Calculated properties

4-atom Bi cluster on the Ir(111) surface, unreacted with the surface by r2SCAN+rVV10 (remark: this method missed its lab check) -> energy of the non-flat (heaped or upright) geometry referenced to the flat-lying geometry 3.24 eV
ZnO (P63mc) with Ge on 6.25% of the Zn sites (2.6×10²¹ cm⁻³), periodic array of neutral dopants, at the undoped r2SCAN lattice, site symmetry m, no spin-orbit coupling by TASK on r2SCAN geometries (remark: not checked against measurements; the conduction band edge is ill-defined) -> energy of the lowest split conduction-band-edge level in the doped crystal relative to the undoped edge -1.678 eV, spectral weight of the lowest level formed by splitting of the conduction band edge E<sub>c</sub> 20 %, shift with doping of the next-to-lowest level of the split conduction band minimum (CBM) 0.770 eV, spectral weight of the first excited sublevel of the split conduction band minimum (CBM) 66 %
homogeneous gas reaction AlH(CH<sub>3</sub>)<sub>2</sub> + O → AlH(CH<sub>2</sub>)(CH<sub>3</sub>) + OH (abstraction by O) by ωB97X-D3(BJ) -> C–H interatomic distance for the bond that reacts in the first reactant 1.11 angstrom, BO_Mayer(C–H) of the reacting bond in reactant 1 0.93, Hirshfeld partial charge on the Al atom of the first reactant 0.55 e, Hirshfeld atomic charge of the carbon at the reaction centre in the first reactant -0.32 e
the reactant complex of the gas-phase ligand exchange CoCl2 + SiH2I2 → CoClI + SiH2ClI, quartet by ωB97M-V//ωB97X-D3(BJ) (remark: not checked against measurements) -> H<sub>rel</sub> (298 K, separated reactants as zero) -48.3 kJ/mol
anatase TiO<sub>2</sub> in I4<sub>1</sub>/amd, Sc incorporated on the Ti sublattice, net spin 0 μB at charge +1 and 1 μB at charge 0 by HISS (remark: the same atoms are lower as another defect; the spin is unsure; may be a broken-symmetry spin state; the host also self-traps holes; such values missed their lab check) -> vertical photoionization energy for hole emission from charge state +1 2.92 eV
amorphous In-Ga-Zn oxide (In:Ga:Zn = 1:2:1), O atom (of a hydroxyl; neighbours Ga at 1.84 Å (which has 4 O), In at 2.11 Å (6 O); H at 1.002 Å; 1.0 Å from the defect) at an O vacancy holding two H (charge +2; as one H on metal and a hydroxyl; the missing O was bonded to 1 In, 1 Ga and 1 Zn; nearest metals Zn at 1.9 Å, Ga at 2.1 Å, In at 2.9 Å, Ga at 3.3 Å and Ga at 3.3 Å) by DFT-r2SCAN (remark: not checked against measurements; a learned potential made the glass; without the cell's charged background, about 0.2 eV higher per unit of positive charge; with the core hole its sign may differ) -> initial-state chemical shift of the O 1s binding energy from its mean in the defect-free film 0.72 eV, initial-state O 1s core-level shift (CLS) from the same atom's binding energy in the pristine structure 0.72 eV
reaction AlH3(N(CH3)3)* → AlH2(N(CH3)3)* + H* on Al-terminated θ-CuAl2(001) precovered with 0.5 iPr-amd per nm², 1.83 nm² cell, iPr-amd: N,N'-diisopropylacetamidinate by rev-vdW-DF2 (remark: this method missed its lab check on clean surfaces' barriers) -> transition-state energy relative to the adsorbed reactant 0.64 eV, transition-state energy relative to the gas-phase reactant -1.01 eV
Mg-doped rocksalt ZnS with 41.7% of the cation sites substituted, stress-free, one quasi-random Zn28Mg20S48 cell by HSE06 on r2SCAN+rVV10 geometries (remark: the same calculation in r2SCAN+rVV10 missed its lab check) -> energy relative to the wurtzite phase 353.4 meV per formula unit
B-for-Hf substitution in amorphous Hf<sub>41</sub>Si<sub>11</sub>N<sub>48</sub>, mean over sites by PBEsol on r2SCAN geometries (remark: not checked against measurements; a learned potential made the glass; sites were chosen for an easy hop of the host's atom) -> barrier to jump into a neighbouring Hf vacancy 1.34 eV
product complex of the gas-phase ligand exchange MoCp2Cl2 + BH3 → MoHCp2Cl + BH2Cl, singlet by PBE0-D3(BJ)//ωB97X-D3(BJ) (remark: not checked against measurements) -> H<sub>rel</sub> (298 K, separated reactants as zero) -127.8 kJ/mol
an extra Sb atom in phosphosilicate glass with one P to eight Si, charge -1, Fermi level at mid-gap, mean over cells' lowest sites by r2SCAN+rVV10 on r2SCAN geometries (remark: not checked against measurements; the glass is a bond-switching model) -> incorporation energy with respect to bulk Sb 3.59 eV, solution energy referenced to the isolated Sb atom 0.80 eV
pristine Mo(110), C atom (bonded to 3 H and C; one of 2 alike) of intact adsorbed HNEt2, coverage 0.89 per nm² by r2SCAN ΔSCF on r2SCAN+rVV10 geometries (remark: its lab check passed, but had no case like this) -> C 1s binding energy (referenced to the Fermi level, calibrated to one measured line) 285.06 eV
second transition state in the aqueous cleavage of the Si-N bond of Si(CH3)(NH2)2-NHSiH3 (a cluster model of SiCN) by two HF, 3 further explicit waters, etchant at 1 mol/L, its parts already together, associative path; at this point: 2 H transfers by B3LYP-D4/C-PCM -> Si-N bond distance (bond to the leaving group) 1.738 angstrom, imaginary frequency magnitude 184 1/cm
wurtzite GaN in P6<sub>3</sub>mc, P–Ca defect pair (P<sub>N</sub>–Ca<sub>Ga</sub>), net spin 1 μB at charge +2 and 0 μB at charge +1, in a metastable form at charge +2 by HSE06 + one-dimensional multiphonon theory (remark: it has rearranged away from the named sites; one charge is never the lowest (negative U); such values missed their lab check badly, and real capture can be far faster) -> direct NMP hole capture cross section, 300 K, charge state +1 1.7e-19 cm², direct NMP hole capture cross section, 150 K, charge state +1 1.9e-21 cm², direct NMP hole capture cross section, 450 K, charge state +1 1.2e-18 cm², direct multiphonon rate coefficient for hole capture at room temperature into the defect with initial charge q = +1 1.7e-12 cm³/s, thermal activation energy of σ<sub>p</sub> near 300 K, hole capture by the defect in charge state +1 0.14 eV
Si–O bond cleavage in SiF<sub>3</sub>-OSiH<sub>3</sub> (a cluster model of SiO<sub>2</sub>) by H<sub>3</sub>PO<sub>4</sub> in aqueous solution, 2 further explicit waters, etchant at 1 mol/L, associative path by PBE0-D3(BJ)/SMD//B3LYP-D4 (remark: this method missed its lab check; in ωB97M-V/SMD it lies below a neighboring minimum, so is no barrier from that side) -> activation free energy from the separated reactants to the first transition state (Si–O bond formation) at 25 °C 27.2 kJ/mol, Gibbs free energy of TS3 (H transfer) relative to the separated reactants at 25 °C 23.7 kJ/mol
pristine Pt(111), ordered monolayer of C6H6O (R-OH → RO* + ½ H2, R = phenyl), 5 molecules per nm², 2 per cell by optB88-vdW on rev-vdW-DF2 geometries (remark: this kind of calculation missed its lab check; such changes were mostly too negative; noisy by about 0.05 eV) -> ΔWF upon coating -1.65 eV
α-Al<sub>2</sub>O<sub>3</sub>, Si–La defect pair (Si<sub>Al</sub>–La<sub>Al</sub>), in its lowest form at each charge by DFT-r2SCAN (remark: the pair may not be bound; the supercell may bias an open shell's anisotropy; not checked against measurements) -> lowest principal elastic dipole moment at charge +2 and E<sub>F</sub> = E<sub>v</sub> (positive sign: defect expands the lattice) 22.1 eV, elastic dipole P<sub>mid</sub> (intermediate eigenvalue, positive for outward expansion of the crystal), charge +2, E<sub>F</sub> = VBM 24.2 eV, largest principal value of the elastic dipole tensor in charge state +2 with the Fermi level at the VBM (positive for lattice expansion) 28.5 eV
Cu(111) loaded with 9.1 Cl per nm², starting from the bare surface, one impact of a neutral 15 eV Ar atom, incident along the normal, on a line that passes 0.84 Å from Cl 1.6 Å above the top and 0.17 Å from Cu 0.4 Å below the top, slab at 0 K by r2SCAN molecular dynamics (remark: not checked against measurements; the adsorbed layer starts crowded, so much of this may come from its strain's release; a longer run might end differently; one trajectory, not a mean) -> number of the slab's bonds left broken between the atoms that remain, after relaxing 19, number of new bonds in the slab between the atoms that remain, after relaxing 21
c-In<sub>2</sub>O<sub>3</sub>, Zn–N defect pair (Zn<sub>In</sub>–N<sub>O</sub>), charge -1, spin 1/2, on the In site with 6 O at a mean 2.19 Å, about C1 symmetry, nucleus: O with 4 In at 2.17 to 2.20 Å, 2.8 Å from the atom with the most spin by DFT-HSE06 -> ¹⁷O principal hyperfine coupling constant (smallest in magnitude) -5.85 MHz, ¹⁷O A-tensor eigenvalue of intermediate magnitude -6.30 MHz, principal component of A(¹⁷O) with the largest absolute value -21.0 MHz, core spin-polarisation contribution to A<sub>iso</sub>(¹⁷O) 3.75 MHz
porous organosilicate glass (SiCOH) with two methyl groups to three Si (modelled as Si27C18O45H54), reaction Si-CH3 + H2S → Si-SH + CH4 of one molecule with one Si-CH3 bond, at one 1.84 Å bond picked for a low product, with the attacked Si bonded to 3 O and 1 C, and the leaving C to 3 H and 1 Si at angles of 109°, 111° and 113° to the bond by transition-state theory on r2SCAN+rVV10 (remark: not checked against measurements; the glass is a bond-switching model; no tunnelling or back reaction) -> log₁₀ A (pre-exponential factor A in s⁻¹, with zero-point correction, 25 °C) 12.9, log10 of the reaction rate constant k in s⁻¹ at 400 °C, starting from the molecular precursor state beside the bond -9.2, log10 of the reaction rate per bond in s⁻¹ at 400 °C, in equilibrium with the gas at 1 bar -13.7, log₁₀ A (pre-exponential factor A in s⁻¹, with zero-point correction, 400 °C) 12.4, log10 of the reaction rate constant k in s⁻¹ at 900 °C, starting from the molecular precursor state beside the bond -0.1, log10 of the reaction rate per bond in s⁻¹ at 900 °C, in equilibrium with the gas at 1 bar -5.3
cubic Y<sub>2</sub>O<sub>3</sub>, Si–Ge defect pair (Si<sub>Y</sub>–Ge<sub>Y</sub>), charge -2, C1 symmetry, local vibrational mode: the 2nd highest of 3, mainly a stretch of O-Si by RPBE at r2SCAN's lattice (remark: its lab check passed, but had no case like this) -> harmonic vibrational frequency 739 1/cm
rutile GeO2 in P42/mnm, Zn on Ge's site, charge -1, spin 1/2, about D2h symmetry, nucleus: Ge with 6 O at 1.87 to 1.91 Å, 5.32 Å from the atom with the most spin, mean of 4 alike by PBEsol on HSE06 geometries (remark: not a gapped ground state in this method) -> e²qQ/h of ⁷³Ge 16.2 MHz, site spin magnetisation (Voronoi-cell integration) 0.000 electrons
zinc-blende GaAs in F-43m, O on As's site next to Si on Ga's site, charge +2, Cs symmetry, local vibrational mode: the highest of 4, shared by the defect's O and Si by HSE06 at r2SCAN's lattice -> harmonic wavenumber for a supercell of 64 lattice sites with single-k-point sampling 866 1/cm
diamond cubic Si in Fd-3m, Ga on Si's site next to S on Si's site, charge 0, spin 1/2, about C3v symmetry, nucleus: Si with 3 Si at 2.35 Å and 1 S at 2.39 Å, with the most spin, mean of 3 alike by PBEsol on HSE06 geometries (remark: probably depends on the cell's size; the isotropic part lacks core polarization) -> Si-29 contact hyperfine constant -21.2 MHz, ²⁹Si dipolar hyperfine coupling T (A∥ = a<sub>iso</sub> + 2T) -8.99 MHz